{"formula": "rhombohedral SrCaNCl", "sg": "R-3m", "xc": "DFT-r2SCAN", "V/N [A^3/atom]": 20.9}
{"formula": "orthorhombic Ag₂CdHfS₂Te₂", "sg": "Fmm2", "xc": "DFT-r2SCAN", "remark": "doubtful", "conduction-band effective mass [m_e]": 0.72}
{"formula": "tetragonal La₂AgAl₇", "sg": "P4mm", "xc": "HISS", "calculated E_gap [eV]": 0.00}
{"formula": "InGa2Al2N5", "sg": "Imm2", "xc": "r2SCAN+D3(BJ)-ATM", "V/N [A^3/atom]": 11.7}